Simulation summary

We ran LAK on r2SCAN geometries on an O atom (bonded to 1 In and 2 Zn at 1.88 to 2.15 Å) in InGaZnO4 in a low-density amorphous state at 5.53 g/cm³ (undefected host, quenched structure no. 2) (remark: such values missed their lab check; a learned potential made the glass) and found that its C_Q(¹⁷O) is 1.60 MHz.
When an O atom (bonded to 1 In, 1 Ga and 2 Zn; 3.09 Å from the defect) at interstitial H (charge -1; as H on metal; nearest metals Ga at 1.6 Å, Zn at 2.1 Å, Ga at 2.7 Å, Ga at 3.1 Å and Ga at 3.2 Å) in amorphous mixed oxide of indium, gallium and zinc in the atomic proportions 1:2:1 is calculated with r²SCAN (remark: such values missed their lab check; a learned potential made the glass; usually not the lowest form at this charge; includes a lasting rearrangement of the glass), the C_Q(¹⁷O) is -1.88 MHz and the EFG tensor asymmetry is 0.81.
We ran r²SCAN on an O atom (bonded to 2 In and 1 Ga at 1.94 to 2.22 Å) in amorphous In-Ga-Zn oxide (In:Ga:Zn = 2:1:1) (defect-free, quenched sample 6) (remark: such values missed their lab check; a learned potential made the glass) and found that its C_Q(¹⁷O) is 2.92 MHz and its EFG tensor asymmetry is 0.76.
We ran r2SCAN with semicore states on an O atom (bonded to 1 In, 1 Ga and 2 Zn at 1.87 to 2.19 Å) in amorphous In-Ga-Zn oxide (In:Ga:Zn = 1:1:4) (defect-free, quenched sample 4) (remark: such values missed their lab check; a learned potential made the glass) and found that its C_Q(¹⁷O) is -1.82 MHz.
We ran r²SCAN on an O atom (bonded to 3 In; to 4 In without the defect; 3.05 Å from the defect) at interstitial H (charge -1; as a hydroxyl; nearest metals In at 2.6 Å, In at 2.7 Å, In at 2.8 Å, In at 2.9 Å and In at 2.9 Å) in In2O3 in the amorphous state (remark: such values missed their lab check; a learned potential made the glass; it may ionize in a larger cell; metals trap two of the electrons, and in HSE06 such forms are almost never as stable as charge +1; includes a lasting rearrangement of the glass) and found that its C_Q(¹⁷O) is 4.24 MHz and its EFG tensor asymmetry is 0.41.
When an O atom (bonded to 3 In and 1 Ga; 3.31 Å from the defect) at an O vacancy (charge +2; the missing O was bonded to 2 In, 1 Ga and 1 Zn; nearest metals Zn at 2.1 Å, In at 2.4 Å, Ga at 2.5 Å, In at 2.7 Å and Zn at 3.3 Å) in amorphous mixed oxide of indium, gallium and zinc in the atomic proportions 3:1:1 is calculated with r²SCAN (remark: such values missed their lab check; a learned potential made the glass; includes a lasting rearrangement of the glass), the C_Q(¹⁷O) is -1.15 MHz and the EFG tensor asymmetry is 0.73.
When an O atom (bonded to 2 Ga and 1 Zn; 3.11 Å from the defect) at an O vacancy (charge 0; the missing O was bonded to 2 Ga and 1 Zn; nearest metals Ga at 1.5 Å, Ga at 1.8 Å, Ga at 3.2 Å, Zn at 3.3 Å and Zn at 3.4 Å) in amorphous mixed oxide of indium, gallium and zinc in the atomic proportions 1:1:2 is calculated with LAK on r2SCAN geometries (remark: such values missed their lab check; a learned potential made the glass; includes a lasting rearrangement of the glass), the C_Q(¹⁷O) is 4.12 MHz.